Calculated properties

crystal  space group  theory  c13 [GPa]  c33 [GPa]  c44 [GPa]  VRH Poisson's ratio  longitudinal sound velocity vl (polycrystalline) [km s⁻¹]  S-wave velocity of the polycrystalline material [km s⁻¹]
Ca4AsS2Cl  I4/mmm  DFT-PBEsol  19.23  99.09  27.06  0.224  5.757  3.433
VGe2  I4/mmm  DFT-PBEsol  78.37  292.6  152.2  0.192  6.274  3.872